First-principles data

| Compound | Symmetry | Case | Theory | Remark | Substitutional energy [eV] |
|---|---|---|---|---|---|
| TiTa6Nb2 | P-3m1 | Mn atom occupying a Nb lattice site (Mn_Nb), 1/8 substitution | DFT (r2SCAN) | doubtful | 0.51 |
| Ti2NbVO8 | Immm | Ru atom occupying a Ti lattice site (Ru_Ti), 1/8 substitution | DFT (r2SCAN) | doubtful | 6.39 |
| Y8Ge5Sn | I-4 | Sb atom occupying a Ge lattice site (Sb_Ge) (site 1 of 2), 1/10 substitution | r2SCAN+SOC | - | -0.32 |
| SnGe9Si2 | P-4m2 | In substituting for Sn, 1 in 4 | hybrid DFT (HSE06) | doubtful: it includes the strain energy of another functional's geometry | 0.32 |